{"formula": "SrLaSi₄", "sg": "I4̄m2", "xc": "r2SCAN meta-GGA", "formation energy from the elements [eV atom⁻¹]": -0.58}
{"formula": "SrBe2PAs", "sg": "I4mm", "xc": "SevenNet-l3i5 (machine-learned potential)", "formation energy from the elements [eV atom⁻¹]": -0.68}
{"formula": "CsRbMgFeH₆", "sg": "P3m1", "xc": "DFT-LDA", "formation energy from the elements [eV atom⁻¹]": -0.41}
{"formula": "Ni7PtSn8", "sg": "P-3m1", "xc": "r2SCAN meta-GGA", "formation energy from the elements [eV atom⁻¹]": -0.26}